Computed values

compound, case, functional, remark, thermochemical threshold Eth(0 K) [eV]
gas-phase dissociative electron attachment e⁻ + SnMe(vinyl) → Sn(vinyl) + CH3⁻, -, PBE0-D3(BJ)//ωB97X-D3(BJ), not checked against measurements, 2.40
gas-phase dissociative ionization e⁻ + NiCp → Ni⁺ + Cp + 2 e⁻, -, r2SCAN-D4//ωB97X-D3(BJ), not checked against measurements, 11.03
gas-phase dissociative electron attachment e⁻ + Al(CH2Ph)Cl2 → Al(CH2Ph)Cl + Cl⁻, -, B2GP-PLYP-D3(BJ)//ωB97X-D3(BJ), not checked against measurements, 1.50
the gas-phase ion-pair formation e⁻ + InMe2(NC4H8) → InMe(NC4H8)⁺ + CH3⁻ + e⁻, ligand: pyrrolidino, ωB97M-V//ωB97X-D3(BJ), not checked against measurements, 8.74
the gas-phase dissociative electron attachment e⁻ + SF5Cl → SF4Cl⁻ + F, -, ωB97M-V//ωB97X-D3(BJ), not checked against measurements, -0.45
gas-phase ion-pair dissociation e⁻ + Si(CF3)Cl3 → Si(CF3)Cl2⁺ + Cl⁻ + e⁻, -, r2SCAN-D4//ωB97X-D3(BJ), not checked against measurements, 9.35
gas-phase ion-pair dissociation e⁻ + CHBr2 → CHBr⁺ + Br⁻ + e⁻, -, PBE0-D3(BJ)//ωB97X-D3(BJ), not checked against measurements, 8.85
gas-phase dissociative electron attachment e⁻ + InMe2(NiPr2) → InMe2 + NiPr2⁻, -, PBE0-D3(BJ)//ωB97X-D3(BJ), not checked against measurements, 1.87